Simulation summary

We ran hybrid DFT (HSE06) on Pd2SiGeSe6 (space group Cm) and found that its median optical transition energy E_med is 4.843 eV.

When FeOs3In12 (space group Amm2) is calculated with DFT-PBEsol, the median optical transition energy E_med is 2.453 eV and the mixing energy relative to OsIn3 and FeIn3 in the P42/mnm structure is 3.012 meV atom⁻¹.

When Be2Si2NAs3 (space group C2) is calculated with hybrid DFT (HSE06), the median optical transition energy E_med is 5.612 eV.

When MgZnCdS2Se (space group Cc) is calculated with hybrid DFT (HSE06), the median optical transition energy E_med is 7.285 eV and the mixing energy relative to Mg2CdS2Se and Zn2CdS2Se in the Cmc21 structure is 2.598 meV atom⁻¹.

When Cu4Zn2TiGeS8 (space group Pm) is calculated with M05-2X, the median optical transition energy E_med is 9.569 eV.

We ran DFT (r2SCAN) on Ag2Zn2InGaS6 (space group P1) and found that its median optical transition energy E_med is 6.149 eV and its mixing energy relative to AgZnGaS3 and AgZnInS3 in the Cm structure is 1.836 meV atom⁻¹.

When NaCuCd4In2S8 (space group Amm2) is calculated with DFT (r2SCAN), the median optical transition energy E_med is 5.747 eV and the mixing energy relative to NaCd2InS4 and CuCd2InS4 in the Fmm2 structure is 13.28 meV atom⁻¹.

We ran hybrid DFT (HSE06) on CsNaGeF6 (space group C2) and found that its median optical transition energy E_med is 16.48 eV.

When Ba2SiGeN4 (space group I-4) is calculated with LAK, the median optical transition energy E_med is 7.264 eV.

We ran DD-r2SCANH on Sc2CrO6 (space group I-42m) and found that its median optical transition energy E_med is 7.818 eV.

We ran HSEsol on Ir4Bi3SbSe4 (space group R3) and found that its median optical transition energy E_med is 3.493 eV.

When SrLaCuS3 (space group Cmcm) is calculated with GW (G₀W₀@r2SCAN), the median optical transition energy E_med is 6.572 eV.

When B4As3P (space group P-43m) is calculated with QSGW, the median optical transition energy E_med is 6.632 eV.

We ran DFT (r2SCAN) on β-MoSi2 (space group P6_222) and found that its median optical transition energy E_med is 3.298 eV.

We ran hybrid DFT (HSE06) on Al2TaNbO8 (space group P2) and found that its median optical transition energy E_med is 10.26 eV.

We ran B1WC on CsKAs2F8 (space group C2) and found that its median optical transition energy E_med is 13.25 eV.

We ran hybrid DFT (HSE06) on CuAlBr4 (space group C2) and found that its median optical transition energy E_med is 9.576 eV.

We ran HSE12 on InSb2O4Cl (space group P4/mmm) and found that its median optical transition energy E_med is 7.394 eV.

When Sc2SbAsO8 (space group P-1) is calculated with M06-HF, the median optical transition energy E_med is 18.93 eV.

We ran hybrid DFT (HSE06) on BiSbOS2 (space group Cmc2_1) and found that its median optical transition energy E_med is 4.549 eV.

When Sn4Hg2Se3Te3 (space group Pm) is calculated with SCAN+rVV10, the median optical transition energy E_med is 1.973 eV.

When Mo3SiGe5 (space group C2) is calculated with DFT (r2SCAN), the median optical transition energy E_med is 2.233 eV and the mixing energy relative to MoSi2 and MoGe2 in the P6222 structure is 15.49 meV atom⁻¹.

When BeHg2PbS4 (space group P-42m) is calculated with rMGGAC, the median optical transition energy E_med is 5.276 eV.

We ran DFT-PBEsol on Rb10CuAuO4Te2 (space group I4/mmm) and found that its median optical transition energy E_med is 5.317 eV and its mixing energy relative to Rb5CuO2Te and Rb5AuO2Te in the P4/mmm structure is 0.621 meV atom⁻¹.